1. orthorhombic dicobalt phosphide: DFT-PBEsol length of lattice vector a 5.410 Å, unit-cell edge length b 3.468 Å, c lattice constant 6.526 Å, volumetric mass density 8.073 g/cm³, mean NN distance 2.161 Å, closest atom–atom distance 2.124 Å [expt.: a = 5.67 Å (oP12, on the paper's own axes), density = 7.55 g/cm³ (X-ray)]
2. Zn$_{2}$Cd$_{4}$S$_{5}$Se in P1: DFT-PBE length of lattice vector a 4.108 Å, unit-cell edge length b 6.732 Å, c lattice constant 10.90 Å
3. rock-salt gallium(III) nitride in Fm$\bar{3}$m: DFT-PBEsol length of lattice vector a 4.221 Å, volumetric mass density 7.397 g/cm³, mean NN distance 2.110 Å, mean Ga–neighbor distance (6 nearest neighbors) 2.110 Å [expt.: GaN (wurtzite, P63mc): density = 6.15 g/cm³ (300 K)]
4. bcc molybdenum, substitutional vanadium atom, 1 out of 32: DFT (r2SCAN) length of lattice vector a 3.150 Å, average nearest-neighbor distance at the 8-coordinate dopant site 2.715 Å, ΔV$_{atom}$/V$_{atom}$ -0.467 %
5. CoFe in C2/m, Ni substituting for Co (8-fold site), 12.5% Ni: DFT-PBE length of lattice vector a 9.029 Å, unit-cell edge length b 2.837 Å, c lattice constant 8.063 Å, average nearest-neighbor distance at the 8-coordinate dopant site 2.478 Å, ΔV$_{atom}$/V$_{atom}$ 0.200 %
6. YGaN2 in P-4m2: DFT-PBEsol length of lattice vector a 3.456 Å, c lattice constant 4.834 Å
7. wurtzite ZnS in P63mc, Se substituting for S, 1 in 18: DFT-PBE length of lattice vector a 3.863 Å, c lattice constant 6.334 Å, average nearest-neighbor distance at the 4-coordinate dopant site 2.455 Å, ΔV$_{atom}$/V$_{atom}$ 0.878 %
8. SbVS$_{4}$ in P$\bar{6}$m2, vanadium-site Ti ($\mathrm{Ti_{V}}$), 1 out of 4: PBE+D3(BJ) length of lattice vector a 3.376 Å, c lattice constant 11.80 Å, average nearest-neighbor distance at the 6-coordinate dopant site 2.458 Å, ΔV$_{atom}$/V$_{atom}$ 0.892 %